DFT results

gaseous HfOI⁻, singlet, anion of: iodooxohafnium | ωB97X-D3(BJ) | zero-point energy 0.074 eV